First-principles data

With LDA, we obtain for CoGaGe in F-43m a density of states within about 0.2 eV of the Fermi energy of 0.670 states/eV per atom and a mean Fermi velocity ⟨vF⟩ of 5.745 10⁵ m/s.
With SOGGA, we obtain for a (010)-cut slab of La2 Pd2 Rh1 Sn3 Y1 (approximately 13 Å in thickness, {10-10}-oriented in the parent hexagonal frame, lutetium in place of the outermost lanthanum) a density of states within about 0.2 eV of the Fermi energy of 0.615 states/eV per atom.
With r²SCAN, we obtain for the (110) facet of Sc6 Se5 in C2/m, no. 12 (10.8 Å slab) a density of states within about 0.2 eV of the Fermi energy of 0.693 states/eV per atom.
With PBEsol, we obtain for the (010) facet of Ge3 La3 Pd1 in Imm2, no. 44 (10.8 Å slab) a density of states within about 0.2 eV of the Fermi energy of 0.945 states/eV per atom.
Calculations on a two-dimensional structure of ordered Hf0.75Ti0.25Te2 in R-3m, no. 166 (thickness of 2 layers) with r2SCAN+D3(BJ) (remark: doubtful) yield a density of states within about 0.2 eV of the Fermi energy of 0.205 states/eV per atom.
Calculations on Ge1 Y1 Zr1 in P4/nmm, no. 129 with vdW-DF-cx yield a density of states within about 0.2 eV of the Fermi energy of 0.842 states/eV per atom.
With BLYP, we obtain for V3Ag2 in I4/mmm a density of states within about 0.2 eV of the Fermi energy of 0.794 states/eV per atom.
With PBEsol, we obtain for the (10-10) facet of Pd2 Pt1 Zn3 Zr3 in P-62m, no. 189 (6.2 Å slab) a density of states within about 0.2 eV of the Fermi energy of 1.135 states/eV per atom.
With PBEsol, we obtain for Hf6 Ni1 Se2 in P-62m, no. 189 a density of states within about 0.2 eV of the Fermi energy of 0.534 states/eV per atom, a G_Hill of 70.76 GPa, a modulus of elasticity (Hill average) of 182.1 GPa, an elastic constant C11 of 230.2 GPa, an elastic constant C12 of 92.82 GPa and an elastic constant C13 of 104.5 GPa.
Calculations on the (110) facet of Al4 Pt2 Rh1 Ru1 in P4mm, no. 99 (10.9 Å slab) with AM05 yield a density of states within about 0.2 eV of the Fermi energy of 0.341 states/eV per atom.
Calculations on the (11-20) surface of BaCu in R-3m (4.4 Å film) with rev-vdW-DF2 yield a density of states within about 0.2 eV of the Fermi energy of 0.558 states/eV per atom.
Calculations on a (001)-cut slab of Ni1 Pd2 (approximately 12 Å thick, {110} in cubic notation, with copper replacing the outermost palladium) with HSE06 yield a density of states within about 0.2 eV of the Fermi energy of 0.315 states/eV per atom, a spin polarisation near the Fermi level of -20.03 % and a largest single-site spin moment (m_max) of 1.464 Bohr magnetons.
Calculations on a (10-10) film of Hf2ZnC (about 8 Å thick (on the ordered crystal's own axes)) with LDA yield a density of states within about 0.2 eV of the Fermi energy of 0.691 states/eV per atom.
Calculations on the (10-10) facet of Cr3 Ge2 V3 in R32, no. 155 (3.8 Å slab) with PBEsol yield a density of states within about 0.2 eV of the Fermi energy of 1.092 states/eV per atom.
Calculations on the (11-20) facet of ordered InP0.6As0.4 in R-3m, no. 166 (5.8 Å slab) with PBEsol yield a density of states within about 0.2 eV of the Fermi energy of 0.497 states/eV per atom.
With SCAN+rVV10, we obtain for the (110) facet of Ag1 In4 in I4/mmm, no. 139 (4.6 Å slab) (remark: doubtful) a density of states within about 0.2 eV of the Fermi energy of 0.454 states/eV per atom.
With BEEF-vdW, we obtain for Mg2 Rh2 Zn1 in P4/mbm, no. 127 (remark: doubtful) a density of states within about 0.2 eV of the Fermi energy of 0.569 states/eV per atom.
Calculations on the (100) facet of La5 Ni1 Te2 in Pbam, no. 55 (12.1 Å slab) with HSE06 yield a density of states within about 0.2 eV of the Fermi energy of 0.969 states/eV per atom.
Calculations on Ir2 Pd3 in R-3m, no. 166 with r²SCAN yield a density of states within about 0.2 eV of the Fermi energy of 1.220 states/eV per atom.
Calculations on the (11-20) facet of Bi1 P1 Ti2 in P63/mmc, no. 194 (9.1 Å slab) with PBEsol yield a density of states within about 0.2 eV of the Fermi energy of 0.710 states/eV per atom.
With HSE03, we obtain for TiTa4Mo5 in P4/mmm a density of states within about 0.2 eV of the Fermi energy of 0.836 states/eV per atom.
With HSE06, we obtain for the (11-20) facet of Ag1 Ga1 Zn2 in R3m, no. 160 (8.7 Å slab) (remark: doubtful) a density of states within about 0.2 eV of the Fermi energy of 0.252 states/eV per atom.
With r2SCAN+SOC, we obtain for the (010) facet of C3 Si2 W1 in Imm2, no. 44 (9.6 Å slab) a density of states within about 0.2 eV of the Fermi energy of 0.230 states/eV per atom.
With r²SCAN, we obtain for the (10-10) facet of Al3 Ru1 Sc3 Sn2 in P-62m, no. 189 (6.0 Å slab) a density of states within about 0.2 eV of the Fermi energy of 0.684 states/eV per atom.
Calculations on Al4 Co1 Cu3 in P4/mmm, no. 123 with r2SCAN+rVV10 yield a density of states within about 0.2 eV of the Fermi energy of 0.198 states/eV per atom, a spin polarisation near the Fermi level of 14.95 % and a largest single-site spin moment (m_max) of 0.841 Bohr magnetons.
Calculations on the (001) facet of Fe3 Ni6 Pd1 in P21/m, no. 11 (8.2 Å slab) with r²SCAN yield a density of states within about 0.2 eV of the Fermi energy of 0.728 states/eV per atom, a spin polarisation near the Fermi level of -60.49 % and a largest single-site spin moment (m_max) of 3.262 Bohr magnetons.
Calculations on the (100) facet of Nb4 Pt1 in Fmmm, no. 69 (3.4 Å slab) with r²SCAN (remark: doubtful) yield a density of states within about 0.2 eV of the Fermi energy of 1.131 states/eV per atom.
With PBEsol, we obtain for the (001) surface of Ni2AlP in P21/c (7.8 Å film) a density of states within about 0.2 eV of the Fermi energy of 0.602 states/eV per atom.
With HSE06, we obtain for the (110) facet of Al1 Ba2 in C2/m, no. 12 (8.8 Å slab) a density of states within about 0.2 eV of the Fermi energy of 0.904 states/eV per atom.
Calculations on a (10-10)-cut slab of N3 Sc1 Zr2 (approximately 11 Å thick, {211} in cubic notation, with carbon replacing the outermost nitrogen) with HSE06 yield a density of states within about 0.2 eV of the Fermi energy of 0.309 states/eV per atom.
Calculations on a (0001)-cut slab of Co2 Si3 (~9 Å thick) with HSE06 yield a density of states within about 0.2 eV of the Fermi energy of 0.419 states/eV per atom.
Calculations on Ba1 La1 Pd2 Sb2 in P-3m1, no. 164 with HSE06 yield a density of states within about 0.2 eV of the Fermi energy of 0.242 states/eV per atom.